Calculated properties

PBEsol on r2SCAN geometries predicts that Ca in solid solution in vanadium mononitride (VN) (space group P-6m2) (Δμi ≤ 0 and vacancy E_f ≥ 0 as the only bounds on the rich limits, no limits from other compounds) (remark: the same calculation in r2SCAN missed its lab check; a structure wasn't relaxed in its final electronic state; this route is in doubt) has an equilibrium Ea for V-vacancy-assisted diffusion from the ground-state site, V-rich of 6.67 eV and an equilibrium Ea for V-vacancy-assisted diffusion from the ground-state site, N-rich of 3.91 eV.
PBEsol on r2SCAN geometries predicts that Ga in solid solution in divanadium nitride (V₂N) (space group P-31m) (Δμi ≤ 0 and vacancy E_f ≥ 0 as the only bounds on the rich limits, no limits from other compounds) (remark: the same calculation in r2SCAN missed its lab check) has an equilibrium Ea for V-vacancy-assisted diffusion from the ground-state site, V-rich of 5.49 eV and an equilibrium Ea for V-vacancy-assisted diffusion from the ground-state site, N-rich of 3.80 eV.